Relaxed structures from a DFT study of interstitial Li at the Lomer edge dislocation in Si (Fd-3m)

They can include metastable forms and reference structures, such as a clean host or a free molecule. Learned potentials proposed many of the starting structures, and made any amorphous part.

The defect in the dipole's cell (LiSi560, charge +1), relaxed in r2SCAN:
561
Lattice="19.118 -19.3038 -1.9265 19.1181 19.3038 1.9234 0 0 15.3992" pbc="T T T"
Si 19.202 -17.248 0
Si 21.218 -15.866 -0.002
Si 17.397 -15.836 -0.001
Si 15.893 -11.678 -0.001
Si 19.628 -11.739 -0.002
Si 23.468 -11.734 -0.002
Si 12.126 -11.552 -0.001
Si 25.448 -10.371 -0.002
Si 10.194 -10.289 -0.001
Si 14.05 -10.291 -0.001
Si 17.783 -10.318 -0.002
Si 21.551 -10.346 -0.002
Si 8.273 -6.472 -0.001
Si 12.114 -6.471 -0.001
Si 15.824 -6.309 -0.001
Si 19.526 -6.196 -0.002
Si 23.388 -6.172 -0.002
Si 27.341 -6.046 -0.003
Si 31.284 -6.046 -0.002
Si 10.193 -5.237 -0.001
Si 6.49 -5.022 -0.001
Si 13.897 -5.022 -0.001
Si 17.575 -4.815 -0.002
Si 21.39 -4.807 -0.002
Si 25.281 -4.747 -0.003
Si 33.343 -4.749 -0.002
Si 29.312 -4.595 -0.002
Si 9.003 -1.245 -0.001
Si 11.384 -1.245 -0.001
Li 29.314 -1.192 -0.002
Si 5.412 -0.766 0
Si 14.973 -0.765 -0.002
Si 1.544 -0.71 0
Si 18.843 -0.71 -0.001
Si 22.709 -0.671 -0.002
Si 35.915 -0.671 -0.003
Si 26.621 -0.525 -0.002
Si 32.004 -0.525 -0.003
Si 18.853 -18.592 1.924
Si 17.581 -14.482 1.925
Si 21.396 -14.496 1.923
Si 19.533 -13.105 1.923
Si 23.396 -13.136 1.923
Si 15.828 -12.99 1.924
Si 10.194 -9.01 1.924
Si 14.049 -9.008 1.924
Si 17.781 -8.983 1.924
Si 21.548 -8.956 1.923
Si 25.445 -8.937 1.923
Si 29.312 -8.931 1.923
Si 8.262 -7.746 1.924
Si 12.125 -7.745 1.924
Si 15.892 -7.621 1.924
Si 19.625 -7.562 1.923
Si 23.467 -7.571 1.924
Si 27.374 -7.49 1.924
Si 10.193 -3.992 1.924
Si 6.583 -3.722 1.924
Si 13.803 -3.722 1.924
Si 17.385 -3.46 1.923
Si 21.208 -3.438 1.923
Si 25.147 -3.35 1.919
Si 33.478 -3.351 1.919
Si 29.312 -3.149 1.945
Si 8.505 -2.477 1.924
Si 11.882 -2.478 1.924
Si 4.987 -2.098 1.925
Si 15.399 -2.097 1.923
Si 19.193 -2.052 1.924
Si 23.046 -2.019 1.925
Si 35.577 -2.019 1.924
Si 27.031 -1.89 1.93
Si 31.593 -1.891 1.929
Si 7.939 1.894 1.924
Si 12.447 1.894 1.924
Si 3.939 2.021 1.925
Si 16.448 2.021 1.924
Si 20.304 2.055 1.924
Si 24.097 2.109 1.934
Si 34.527 2.11 1.932
Si 27.623 2.489 1.942
Si 31.002 2.489 1.944
Si 10.193 3.11 1.924
Si 6.045 3.342 1.924
Si 14.341 3.342 1.924
Si 18.287 3.438 1.924
Si 22.109 3.467 1.925
Si 25.697 3.729 1.923
Si 32.927 3.73 1.923
Si 29.312 4.002 1.924
Si 8.256 7.481 1.924
Si 12.131 7.481 1.924
Si 16.037 7.569 1.924
Si 19.879 7.564 1.924
Si 23.612 7.625 1.923
Si 27.38 7.751 1.924
Si 10.194 8.923 1.924
Si 14.057 8.932 1.924
Si 17.954 8.956 1.924
Si 21.723 8.986 1.923
Si 25.456 9.012 1.923
Si 23.682 12.994 1.923
Si 16.118 13.131 1.924
Si 19.979 13.107 1.924
Si 18.115 14.496 1.924
Si 21.93 14.487 1.924
Si 19.201 -17.248 3.849
Si 21.218 -15.866 3.848
Si 17.394 -15.84 3.848
Si 15.893 -11.678 3.849
Si 19.627 -11.739 3.849
Si 23.468 -11.734 3.848
Si 12.126 -11.553 3.849
Si 25.448 -10.371 3.848
Si 10.194 -10.289 3.849
Si 14.05 -10.291 3.849
Si 17.783 -10.318 3.849
Si 21.551 -10.346 3.848
Si 8.273 -6.471 3.849
Si 12.114 -6.471 3.849
Si 15.824 -6.31 3.848
Si 19.527 -6.195 3.848
Si 23.392 -6.168 3.847
Si 27.342 -6.041 3.848
Si 31.282 -6.042 3.848
Si 10.193 -5.237 3.849
Si 6.49 -5.022 3.849
Si 13.896 -5.022 3.849
Si 17.575 -4.815 3.848
Si 21.391 -4.807 3.849
Si 9.003 -1.245 3.849
Si 11.384 -1.245 3.849
Si 5.412 -0.766 3.85
Si 14.974 -0.765 3.848
Si 18.844 -0.71 3.849
Si 35.909 -0.667 3.849
Si 7.546 0.545 3.849
Si 12.84 0.545 3.849
Si 3.606 0.668 3.85
Si 16.781 0.669 3.849
Si 20.652 0.712 3.849
Si 10.193 4.571 3.849
Si 6.17 4.74 3.849
Si 14.217 4.739 3.849
Si 18.11 4.808 3.849
Si 33.017 5.029 3.85
Si 8.232 6.034 3.849
Si 12.155 6.033 3.849
Si 16.108 6.167 3.849
Si 19.973 6.198 3.849
Si 23.678 6.313 3.848
Si 27.39 6.476 3.848
Si 31.234 6.477 3.847
Si 17.958 10.346 3.85
Si 21.724 10.321 3.848
Si 25.457 10.295 3.848
Si 14.06 10.366 3.849
Si 19.879 11.741 3.849
Si 23.613 11.682 3.848
Si 22.12 15.843 3.849
Si 18.297 15.865 3.849
Si 20.312 17.251 3.849
Si 25.284 -4.74 3.85
Si 33.34 -4.741 3.851
Si 29.312 -4.589 3.877
Si 1.543 -0.71 3.85
Si 22.715 -0.667 3.85
Si 26.658 -0.537 3.857
Si 31.967 -0.537 3.856
Si 24.521 0.768 3.852
Si 34.104 0.769 3.85
Si 28.122 1.245 3.856
Si 30.502 1.244 3.857
Si 21.925 4.821 3.851
Si 25.607 5.028 3.85
Si 29.313 5.244 3.851
Si 16.039 11.731 3.85
Si 12.131 11.814 3.851
Si 18.853 -18.593 5.773
Si 17.58 -14.484 5.773
Si 21.395 -14.496 5.773
Si 19.533 -13.106 5.773
Si 23.396 -13.136 5.773
Si 15.827 -12.991 5.774
Si 10.194 -9.01 5.774
Si 14.049 -9.008 5.773
Si 17.781 -8.983 5.773
Si 21.549 -8.955 5.772
Si 25.446 -8.936 5.772
Si 29.312 -8.929 5.772
Si 8.262 -7.746 5.774
Si 12.125 -7.745 5.774
Si 15.893 -7.621 5.773
Si 19.625 -7.562 5.773
Si 23.468 -7.57 5.773
Si 27.374 -7.487 5.775
Si 10.193 -3.992 5.774
Si 6.583 -3.722 5.774
Si 13.804 -3.722 5.774
Si 17.385 -3.46 5.773
Si 21.211 -3.437 5.773
Si 25.157 -3.341 5.774
Si 33.468 -3.342 5.774
Si 29.313 -3.103 5.78
Si 8.505 -2.477 5.774
Si 11.882 -2.478 5.774
Si 4.987 -2.098 5.775
Si 15.399 -2.097 5.773
Si 19.194 -2.053 5.773
Si 23.05 -2.021 5.774
Si 35.573 -2.021 5.773
Si 27.052 -1.896 5.776
Si 31.572 -1.896 5.775
Si 7.939 1.894 5.774
Si 12.447 1.894 5.774
Si 3.939 2.021 5.775
Si 16.448 2.021 5.774
Si 20.305 2.055 5.774
Si 24.101 2.102 5.776
Si 34.524 2.103 5.774
Si 27.622 2.483 5.776
Si 31.003 2.483 5.778
Si 10.193 3.109 5.774
Si 6.045 3.342 5.774
Si 14.341 3.342 5.774
Si 18.287 3.438 5.774
Si 22.113 3.463 5.774
Si 25.698 3.724 5.774
Si 32.926 3.725 5.773
Si 29.312 3.995 5.773
Si 8.256 7.481 5.774
Si 12.131 7.481 5.774
Si 16.037 7.569 5.774
Si 19.879 7.564 5.774
Si 23.613 7.625 5.773
Si 27.38 7.75 5.774
Si 10.193 8.923 5.775
Si 14.057 8.932 5.775
Si 17.955 8.956 5.775
Si 21.723 8.985 5.773
Si 25.456 9.012 5.773
Si 23.682 12.994 5.773
Si 16.115 13.135 5.774
Si 19.978 13.108 5.774
Si 18.115 14.497 5.774
Si 21.929 14.487 5.774
Si 19.201 -17.248 7.697
Si 21.218 -15.866 7.697
Si 17.394 -15.84 7.697
Si 15.893 -11.678 7.698
Si 19.628 -11.738 7.697
Si 23.468 -11.733 7.697
Si 12.126 -11.553 7.697
Si 25.448 -10.371 7.697
Si 10.194 -10.289 7.699
Si 14.05 -10.291 7.698
Si 17.783 -10.318 7.698
Si 21.551 -10.345 7.697
Si 8.273 -6.472 7.699
Si 12.114 -6.471 7.698
Si 15.824 -6.309 7.698
Si 19.527 -6.195 7.698
Si 23.393 -6.167 7.697
Si 27.348 -6.035 7.697
Si 31.277 -6.036 7.697
Si 10.193 -5.237 7.699
Si 6.49 -5.022 7.699
Si 13.897 -5.022 7.698
Si 17.575 -4.815 7.698
Si 21.391 -4.807 7.697
Si 25.285 -4.742 7.697
Si 33.339 -4.743 7.697
Si 29.312 -4.575 7.697
Si 9.003 -1.245 7.699
Si 11.384 -1.245 7.699
Si 5.412 -0.766 7.699
Si 14.974 -0.765 7.698
Si 1.543 -0.71 7.699
Si 18.845 -0.71 7.698
Si 22.717 -0.666 7.698
Si 35.908 -0.666 7.696
Si 26.66 -0.54 7.698
Si 31.965 -0.54 7.697
Si 7.546 0.545 7.699
Si 12.84 0.545 7.699
Si 3.606 0.668 7.699
Si 16.781 0.668 7.698
Si 20.653 0.711 7.698
Si 24.524 0.767 7.698
Si 34.101 0.768 7.696
Si 28.121 1.245 7.697
Si 30.503 1.245 7.698
Si 10.193 4.571 7.699
Si 6.17 4.74 7.699
Si 14.217 4.739 7.699
Si 18.11 4.808 7.699
Si 21.926 4.819 7.698
Si 25.607 5.027 7.698
Si 33.017 5.027 7.697
Si 29.312 5.242 7.697
Si 8.232 6.034 7.699
Si 12.155 6.034 7.699
Si 16.108 6.167 7.699
Si 19.973 6.197 7.699
Si 23.678 6.312 7.698
Si 27.391 6.474 7.698
Si 31.234 6.475 7.697
Si 17.957 10.347 7.699
Si 21.724 10.321 7.698
Si 25.457 10.295 7.698
Si 14.059 10.368 7.699
Si 16.038 11.733 7.699
Si 19.879 11.741 7.699
Si 23.613 11.682 7.698
Si 12.131 11.817 7.702
Si 22.12 15.843 7.698
Si 18.295 15.867 7.699
Si 20.311 17.251 7.698
Si 18.854 -18.592 9.622
Si 17.582 -14.482 9.62
Si 21.396 -14.496 9.622
Si 19.534 -13.105 9.622
Si 23.397 -13.136 9.622
Si 15.828 -12.99 9.623
Si 10.194 -9.009 9.623
Si 14.049 -9.008 9.623
Si 17.781 -8.983 9.623
Si 21.549 -8.955 9.622
Si 25.446 -8.935 9.622
Si 29.312 -8.929 9.622
Si 8.261 -7.746 9.624
Si 12.125 -7.745 9.623
Si 15.893 -7.621 9.623
Si 19.626 -7.561 9.622
Si 23.468 -7.569 9.622
Si 27.375 -7.486 9.619
Si 10.193 -3.992 9.624
Si 6.583 -3.722 9.624
Si 13.804 -3.722 9.623
Si 17.385 -3.46 9.622
Si 21.211 -3.437 9.622
Si 25.157 -3.341 9.62
Si 33.468 -3.342 9.62
Si 29.313 -3.103 9.614
Si 8.505 -2.477 9.623
Si 11.882 -2.478 9.624
Si 4.987 -2.098 9.624
Si 15.399 -2.097 9.623
Si 19.194 -2.053 9.623
Si 23.05 -2.021 9.621
Si 35.573 -2.021 9.62
Si 27.053 -1.896 9.619
Si 31.572 -1.896 9.618
Si 7.939 1.894 9.624
Si 12.447 1.894 9.624
Si 3.939 2.021 9.624
Si 16.448 2.021 9.623
Si 20.305 2.055 9.622
Si 24.101 2.102 9.62
Si 34.524 2.103 9.619
Si 27.622 2.484 9.617
Si 31.003 2.483 9.618
Si 10.193 3.109 9.624
Si 6.045 3.342 9.624
Si 14.341 3.342 9.624
Si 18.287 3.438 9.623
Si 22.113 3.463 9.623
Si 25.698 3.724 9.622
Si 32.926 3.725 9.621
Si 29.313 3.995 9.621
Si 8.257 7.482 9.624
Si 12.13 7.482 9.624
Si 16.037 7.569 9.624
Si 19.878 7.564 9.623
Si 23.613 7.625 9.622
Si 27.38 7.75 9.622
Si 10.194 8.924 9.624
Si 14.057 8.933 9.624
Si 17.954 8.957 9.624
Si 21.723 8.986 9.623
Si 25.456 9.012 9.623
Si 23.682 12.994 9.623
Si 16.114 13.135 9.624
Si 19.978 13.108 9.623
Si 18.114 14.496 9.623
Si 21.929 14.487 9.623
Si 19.202 -17.248 11.547
Si 21.218 -15.866 11.547
Si 17.398 -15.835 11.546
Si 15.893 -11.678 11.548
Si 19.628 -11.739 11.547
Si 23.468 -11.734 11.547
Si 12.126 -11.553 11.547
Si 25.448 -10.371 11.546
Si 10.194 -10.289 11.548
Si 14.05 -10.291 11.548
Si 17.783 -10.318 11.548
Si 21.551 -10.346 11.547
Si 8.273 -6.471 11.549
Si 12.114 -6.471 11.548
Si 15.824 -6.31 11.548
Si 19.527 -6.195 11.547
Si 23.392 -6.167 11.547
Si 27.343 -6.041 11.546
Si 31.282 -6.042 11.546
Si 10.193 -5.237 11.549
Si 6.49 -5.022 11.549
Si 13.897 -5.022 11.548
Si 17.575 -4.815 11.547
Si 21.391 -4.807 11.546
Si 25.284 -4.74 11.544
Si 33.34 -4.741 11.544
Si 29.313 -4.589 11.517
Si 9.003 -1.245 11.548
Si 11.384 -1.245 11.549
Si 5.412 -0.766 11.549
Si 14.974 -0.765 11.548
Si 1.543 -0.71 11.549
Si 18.844 -0.71 11.547
Si 22.715 -0.667 11.545
Si 35.909 -0.667 11.544
Si 26.658 -0.538 11.538
Si 31.967 -0.538 11.537
Si 7.546 0.545 11.549
Si 12.84 0.545 11.548
Si 3.606 0.668 11.549
Si 16.781 0.669 11.548
Si 20.652 0.712 11.547
Si 24.521 0.768 11.544
Si 34.104 0.769 11.543
Si 28.122 1.244 11.537
Si 30.503 1.244 11.539
Si 10.193 4.571 11.549
Si 6.17 4.74 11.549
Si 14.217 4.739 11.549
Si 18.11 4.808 11.548
Si 21.925 4.821 11.546
Si 25.607 5.028 11.545
Si 33.017 5.029 11.544
Si 29.313 5.245 11.543
Si 8.232 6.034 11.548
Si 12.155 6.034 11.548
Si 16.108 6.167 11.548
Si 19.972 6.198 11.548
Si 23.678 6.313 11.547
Si 27.39 6.476 11.547
Si 31.234 6.477 11.546
Si 17.957 10.347 11.549
Si 21.724 10.321 11.548
Si 25.457 10.295 11.547
Si 14.059 10.368 11.549
Si 16.038 11.733 11.548
Si 19.879 11.741 11.548
Si 23.613 11.682 11.547
Si 12.131 11.817 11.546
Si 22.12 15.843 11.548
Si 18.295 15.867 11.548
Si 20.311 17.251 11.548
Si 29.313 -3.149 13.45
Si 18.856 -18.59 13.473
Si 17.581 -14.482 13.472
Si 21.395 -14.496 13.472
Si 19.533 -13.105 13.472
Si 23.396 -13.136 13.472
Si 15.828 -12.99 13.473
Si 10.194 -9.009 13.473
Si 14.049 -9.007 13.473
Si 17.781 -8.983 13.473
Si 21.548 -8.956 13.472
Si 25.446 -8.937 13.471
Si 29.312 -8.931 13.472
Si 8.262 -7.745 13.474
Si 12.125 -7.745 13.473
Si 15.893 -7.621 13.473
Si 19.625 -7.562 13.472
Si 23.467 -7.571 13.471
Si 27.375 -7.489 13.47
Si 10.193 -3.992 13.474
Si 6.584 -3.722 13.474
Si 13.803 -3.722 13.473
Si 17.385 -3.46 13.472
Si 21.208 -3.438 13.472
Si 25.146 -3.35 13.475
Si 33.479 -3.351 13.476
Si 8.505 -2.477 13.473
Si 11.882 -2.478 13.474
Si 4.988 -2.098 13.474
Si 15.399 -2.097 13.473
Si 19.193 -2.052 13.472
Si 23.046 -2.019 13.47
Si 35.578 -2.019 13.469
Si 27.031 -1.89 13.465
Si 31.594 -1.891 13.464
Si 7.939 1.894 13.474
Si 12.447 1.894 13.473
Si 3.939 2.021 13.474
Si 16.448 2.021 13.473
Si 20.304 2.055 13.471
Si 24.097 2.109 13.463
Si 34.528 2.11 13.461
Si 27.623 2.489 13.451
Si 31.002 2.489 13.452
Si 10.193 3.11 13.473
Si 6.045 3.343 13.473
Si 14.341 3.342 13.473
Si 18.287 3.438 13.473
Si 22.109 3.467 13.472
Si 25.697 3.729 13.472
Si 32.928 3.729 13.471
Si 29.312 4.002 13.471
Si 8.256 7.481 13.473
Si 12.131 7.481 13.473
Si 16.037 7.569 13.473
Si 19.879 7.564 13.473
Si 23.612 7.626 13.472
Si 27.38 7.751 13.472
Si 10.194 8.924 13.473
Si 14.057 8.932 13.473
Si 17.954 8.956 13.473
Si 21.723 8.986 13.473
Si 25.456 9.012 13.473
Si 23.681 12.994 13.472
Si 16.115 13.135 13.474
Si 19.978 13.108 13.473
Si 18.115 14.497 13.472
Si 21.929 14.488 13.473
Si 7.546 0.545 15.399
Si 12.84 0.545 15.398
Si 3.606 0.668 15.399
Si 16.78 0.669 15.398
Si 20.649 0.714 15.397
Si 24.492 0.79 15.398
Si 34.133 0.791 15.396
Si 28.101 1.282 15.396
Si 30.526 1.283 15.398
Si 10.193 4.571 15.398
Si 6.17 4.74 15.398
Si 14.217 4.739 15.398
Si 18.11 4.808 15.398
Si 21.925 4.821 15.398
Si 25.608 5.029 15.397
Si 33.016 5.029 15.397
Si 29.312 5.245 15.397
Si 8.232 6.034 15.398
Si 12.155 6.034 15.398
Si 16.108 6.167 15.398
Si 19.972 6.198 15.398
Si 23.678 6.314 15.397
Si 27.39 6.477 15.397
Si 31.234 6.478 15.396
Si 17.958 10.346 15.398
Si 21.724 10.321 15.398
Si 25.457 10.295 15.398
Si 14.06 10.366 15.398
Si 16.039 11.731 15.397
Si 19.879 11.741 15.398
Si 23.613 11.682 15.397
Si 12.131 11.814 15.397
Si 22.12 15.843 15.398
Si 18.297 15.865 15.398
Si 20.312 17.251 15.397
